Calculated properties

We ran PBEsol ΔSCF on r2SCAN+rVV10 geometries on a C atom (in C8H23N2Si; bonded to 3 H and C; 4.0 Å above the adsorbate-free surface's top heavy atom; one of 2 alike) of reacted SiH2(NEt2)2 (turned into C8H23N2Si (with H from the slab, on Ru)) on Ru(0001), with a full layer of H in fcc hollows (coverage 0.63 per nm²) (remark: not checked against measurements; other products may be lower; the hole is probably overscreened in this small cell) and found that its core-level C 1s binding-energy shift (relative to C bonded to 3 H and C in gaseous SiH2(NEt2)2, after adding the adsorbate-free surface's work function) is 0.51 eV.
We ran transition-state theory on HSE06-D3(BJ)//r2SCAN+rVV10 on the reaction O-WF5* + N2H4 → O-WF4(NHNH2)* + HF (co-reactant's ligand exchange; following O-H* + WF6 → O-WF5* + HF; the grafted W is bonded to one O of the surface) on α-cristobalite SiO2(101) with 4.9 single silanols per nm² (1.63 nm² cell) (remark: r2SCAN+rVV10 missed its lab check on barriers; a higher saddle may lie on the way; a lower path may exist) and found that its log10 of the reaction rate per free site in s⁻¹ from the gas at 1 Torr and 100 °C is -7.3, its log10 of the reaction rate per free site in s⁻¹ from the gas at 1 Torr and 200 °C is -6.2, its log10 of the reaction rate per free site in s⁻¹ from the gas at 1 Torr and 300 °C is -5.5, its log10 of the reaction rate per free site in s⁻¹ from the gas at 1 Torr and 400 °C is -5.0, its log10 of the rate constant in s⁻¹ from the adsorbed state at 100 °C is -5.8 and its log10 of the rate constant in s⁻¹ from the adsorbed state at 200 °C is -2.3.
We ran HSE06 on r2SCAN+rVV10 geometries on 1L AlTe (GaSe type) on polar 1L In2S3 (α-In2Se3 type) ((1×1)/(1×1) cell, polar layer strained to fit, dipole directed at the GaSe-type AlTe on the fourfold-metal side) (remark: not checked against measurements) and found that its VBM relative to the vacuum level above (at 0.19 of the way from Γ to K) is -5.713 eV, its VBM weight on layer 1 from the bottom is 12 %, its VBM weight on layer 2 from the bottom is 88 %, its conduction band minimum at Γ relative to the top vacuum level is -4.349 eV, its share of the CBM partial charge density in layer 1 from the bottom is 89 % and its share of the CBM partial charge density in layer 2 from the bottom is 11 %.
When an ordinary carbon-carbon bond near the boundary between SiO2 and the polar faces of the 4H polytype of SiC (model 4) (1.1 Å into the 4H-SiC from interface 1, the Si face, (0001), of 4H-SiC against SiO2, total charge 0, reaction: C-C + H2S → C-SH + H-C) is calculated with HSE06 hybrid DFT (remark: one path at one site in one model; an end point may not be fully relaxed; not checked against measurements), the EIS relative to neutral site + H2S(g) is 1.70 eV.
We ran HSE06 on r2SCAN geometries on an In atom (with a share of the trapped electrons; neighbours O at 2.14, 2.18 and 2.33 Å; nearest metal Zn at 2.70 Å; 1.86 Å from the defect) at an O vacancy holding one H (charge -1; as H on metal; the missing O was bonded to 1 In, 1 Ga and 1 Zn; nearest metals Zn at 1.7 Å, In at 1.9 Å, Ga at 2.3 Å, Ga at 2.6 Å and Ga at 3.1 Å) in amorphous InGaZnO4 (remark: such values missed their lab check, which had only other elements; a learned potential made the glass; it may ionize in a larger cell; metals trap two of the electrons, and in HSE06 such forms are almost never as stable as charge +1) and found that its ¹¹⁵In C_Q is -373 MHz and its asymmetry parameter of the nuclear quadrupole interaction is 0.68.
We ran PW6B95-D3(BJ)//ωB97X-D3(BJ) on the vapor-phase ligand metathesis of HfI4 with TiCl4 giving HfClI3 and TiCl3I (remark: not checked against measurements) and found that its enthalpy of reaction at 298 K is -5.0 kJ/mol.
When La on Al's site next to a vacancy of O in alpha-Al2O3 (space group R-3c) (net spin 0 μB at charge +2 and 1 μB at charge +1, in a metastable form at charge +1) is calculated with r2SCAN meta-GGA (remark: such energies were too low in their lab check), the vertical emission energy for recombination of a conduction band electron with the defect in charge state +2 is 2.18 eV, the vertical optical ionization energy, electron to the conduction band, initial charge state +1 is 5.02 eV, the Eem for hole capture at q = +1 (vertical, if radiative) is 2.13 eV and the vertical photoionization energy for hole emission from charge state +2 is 4.97 eV.
We ran HSE06 on r2SCAN geometries on an O atom (bonded to 2 In and 2 Zn; to 1 In and 3 Zn without the defect; 2.60 Å from the defect) at interstitial H (charge -1; as H on metal; nearest metals Zn at 1.7 Å, Zn at 1.9 Å, In at 2.3 Å, Zn at 2.5 Å and Zn at 3.1 Å) in amorphous InGaZnO_x (In/Ga/Zn molar ratio 5/1/6) (remark: such values missed their lab check; a learned potential made the glass; usually not the lowest form at this charge; includes a lasting rearrangement of the glass; the sign means little, as η is near 1) and found that its ¹⁷O quadrupole coupling C_Q (eQV_zz/h) is 2.21 MHz.
We ran RPBE//rev-vdW-DF2 on CH3CCH3/MoSi2(110) (tetragonal phase, Mo/Si-terminated) (remark: the same calculation in rev-vdW-DF2 missed its lab check) and found that its formation energy w.r.t. CH4(g) + H2(g) is 3.06 eV.
When an O atom (neighbours Ga at 1.84 Å (which has 4 O), Ga at 1.90 Å (5 O), Ga at 2.05 Å (5 O)) in a-Ga-Zn-O (cation ratio Ga:Zn = 5:1) (defect-free, melt-quenched sample 8, broadened by 1 eV, energy scale aligned to the experimental peak of ZnO) is calculated with r2SCAN with half a core hole (remark: such values missed their lab check; a learned potential made the glass), the O K-edge absorption onset at a cross section of 0.25 Mb is 532.52 eV, the absorption-weighted mean photon energy ⟨E⟩ at the O K edge from 528 to 548 eV is 539.28 eV, the O K-edge XANES peak energy (peak 1 of 4) is 535.4 eV, the energy of the 2nd of 4 maxima in the oxygen K-edge X-ray absorption spectrum is 540.3 eV, the hν at O K-edge XAS peak 3 of 4 is 542.5 eV and the O K-edge XAS peak position (4th of 4 peaks) is 545.8 eV.
We ran TASK on vacant N site near the boundary between SiO2 and GaN(1-100) (1.7 Å deep in GaN, measured from interface 1, 4-fold coordinated by Ga) (remark: one site in one model; one charge is only metastable; the defect moves or rebonds away from this site; includes a wider rearrangement of the stack; the same calculation in HSE06 missed its lab check) and found that its thermodynamic charge transition level ε(+1/-1) referenced to the GaN valence band maximum is 3.17 eV.
We ran rev-vdW-DF2 on CH2CCH2 on δ-Ni2Si(100) in the b < a < c setting, Ni-terminated, precovered with Si (7.6 nm⁻²) (simulation cell of 1.05 nm² in the surface plane) (remark: this method missed its lab check on clean surfaces) and found that its E_ads (negative if bound) is -2.00 eV and its adsorption energy difference from the bare surface (positive if weaker) is -0.25 eV.
We ran rev-vdW-DF2 on a bilayer of MoSiGeN4 (N-Ge-N-Mo-N-Si-N from the bottom) on WSi2N4 in AbBcBbA BaAcAaB stacking (stacking sequence read from the bottom up, capital letters denote anions, lattice-matched by strain) (remark: not checked against measurements) and found that its E_VBM − E_vac (top side) is -4.638 eV and its CBM energy referenced to the top-surface vacuum level is -3.953 eV.
When a shorted capacitor of polar (Pca21) Hf0.5Zr0.5O2 (001) between RuAl(110) electrodes (8 cation planes thick, ordered alloy, CsCl-type RuAl strained to fit the film, abrupt single-domain model, polarization counted from cubic fluorite, with 1/2 N added for each outermost cation at its top interface, polarized away from the top interface) is calculated with r2SCAN+rVV10 (remark: not checked against measurements), the mid-film out-of-plane polarization as a fraction of the bulk value is 98 %.
When the (111) surface of indium arsenide (InAs) (space group F-43m, no. 216) (21.2 Å thick slab, stepped cut, 8.64 × 8.64 Å surface cell, γ = 60°, As atom 0.14 Å below the topmost atom on one of the two faces) is calculated with r2SCAN meta-GGA (remark: may depend on the slab's thickness), the Bader charge is -0.86 e and the minimum As-In distance is 2.693 angstrom.
When the band of the skeletal bend at CH bonded to two C and Ru (mixed with the skeletal bend at Ru bonded to five C and four Ta; bend of CH bonded to two C and Ru; the higher in wavenumber of 2 such; 2 modes per cell) at the reacting site after the step RuCp2 → Ru(C5H5)* + C5H5* on pristine Ta(110) slab (lateral cell size 1.2 nm²) is calculated with r2SCAN+rVV10 (remark: such values missed their lab check in r2SCAN+rVV10; the product may have lower forms), the harmonic vibrational frequency of the band's lowest mode is 836 cm^-1 and the highest harmonic normal-mode frequency within the band is 841 cm^-1.
When a Zn atom (bonded to 4 O; to 3 O without the defect; 3.98 Å from the defect) at an O vacancy (charge 0; the missing O was bonded to 1 Ga and 3 Zn; nearest metals Zn at 1.6 Å, Ga at 1.6 Å, Zn at 2.4 Å, Zn at 2.4 Å and Ga at 3.2 Å) in amorphous Ga-Zn oxide (Ga:Zn = 1:5) is calculated with LAK on r2SCAN geometries (remark: such values missed their lab check; a learned potential made the glass), the C_Q(⁶⁷Zn) is -39.7 MHz.
We ran r2SCAN molecular dynamics on one impact of a neutral 25 eV He atom on structurally rearranged amorphous Si3N4 surface bearing NH2 and NH groups (normal incidence (θ = 0°), target point 0.1 Å from the highest Si atom, passing 0.60 Å from H 0.7 Å above the top and 0.66 Å from N at top level, slab held at 0 K, depth below the uppermost host atom (negative values above it)) (remark: one trajectory, not a mean; a learned potential made the glass) and found that its nearest-neighbor distance of the projectile at t = 0.4 fs is 2.79 angstrom, its nearest-neighbor distance of the projectile at t = 2.2 fs is 2.16 angstrom, its nearest-neighbor distance of the projectile at t = 4.1 fs is 1.54 angstrom, its nearest-neighbor distance of the projectile at t = 6 fs is 1.01 angstrom, its nearest-neighbor distance of the projectile at t = 8.2 fs is 0.88 angstrom and its nearest-neighbor distance of the projectile at t = 8.8 fs is 0.98 angstrom.
When gaseous NbF3 (name: niobium trifluoride) is calculated with G0W0@ωB97X-D3(BJ)//ωB97X-D3(BJ) (remark: not checked against measurements; a ground state's spin is unsure), the electron binding energy of occupied level 7, numbered downward from the highest with degenerate levels taken together is 15.9 eV, the electron binding energy of occupied level 8, numbered downward from the highest with degenerate levels taken together is 16.6 eV, the electron binding energy of occupied level 9, numbered downward from the highest with degenerate levels taken together is 16.9 eV, the electron binding energy of occupied level 10, numbered downward from the highest with degenerate levels taken together is 35.5 eV and the electron binding energy of occupied level 11, numbered downward from the highest with degenerate levels taken together is 36.6 eV.
We ran RPBE//rev-vdW-DF2 on CH3CH2O(ad) on a Rh(111) slab preloaded with 1.9 acac ligands per nm² (1.57 nm² cell, acac: acetylacetonate) (remark: the same calculation in rev-vdW-DF2 missed its lab check on clean surfaces) and found that its reaction energy to form it from the gases CH4, H2O and H2 is 2.79 eV.
We ran RPBE//rev-vdW-DF2 on the reaction HMe-amd* → Me-amd* + H* on Al/Cu-terminated θ-CuAl2(101) (HMe-amd: N,N'-dimethylacetamidine, Me-amd: N,N'-dimethylacetamidinate) and found that its ETS − EIS, with the adsorbed reactant as initial state is 1.01 eV and its transition-state level on the energy profile, with the gas-phase reactant as zero is 0.51 eV.
We ran HSE06 ΔSCF on r2SCAN+rVV10 geometries on a Si atom (in Cl5Si2; bonded to 3 Cl and Si) of reacted Si2Cl6 (split into Cl5Si2 (on As) and Cl (on Ga)) on bare GaAs(110) (coverage 0.74 per nm²) (remark: its lab check passed, but had no case like this; other products may be lower) and found that its Si 2p3/2 binding energy (referenced to the vacuum level of the adsorbate-free surface, calibrated to one measured line) is 107.97 eV.
We ran r2SCAN meta-GGA on an O atom (bonded to 2 In, 1 Ga and 1 Zn; 3.05 Å from the defect) at interstitial H (charge -1; as a hydroxyl; nearest metals Zn at 2.4 Å, Zn at 2.5 Å, Ga at 2.5 Å, In at 2.8 Å and Ga at 3.0 Å) in amorphous InGaZnO_x (In/Ga/Zn molar ratio 2/1/3) (remark: not checked against measurements; a learned potential made the glass; metals trap two of the electrons, and in HSE06 such forms are almost never as stable as charge +1; includes a lasting rearrangement of the glass; without the cell's charged background, about 0.2 eV higher per unit of positive charge; with the core hole its sign may differ) and found that its initial-state O 1s core-level shift (CLS) from the mean O binding energy in the defect-free film is 0.34 eV and its O 1s binding energy shift in the initial-state approximation, relative to the same atom without the defect is -0.14 eV.
When an O atom (in Cl2MoO; bonded to Mo, and to Si and Ti of the surface) of reacted MoOCl4 (split into Cl2Mo (on Si and Ti), O (on Si and Ti) and 2 × Cl (on Ti)) on pristine C54 TiSi2(001) (adsorbed at a surface density of 0.64 × 10¹⁴ per cm²) is calculated with PBEsol ΔSCF on r2SCAN+rVV10 geometries (remark: not checked against measurements; the thin slab distorts; the surface is metastable, as it has a lower form; other products may be lower), the ΔBE(O 1s) vs. O bonded to Mo in MoOCl4(g) (adsorbate-free surface work function Φ added) is -4.82 eV.